Calculated properties

Formula	System	Functional	Electron affinity [eV]
tin disulfide	ultrathin sheet, uniaxially strained by +1% along a shortest lattice vector	GGA-PBEsol	5.29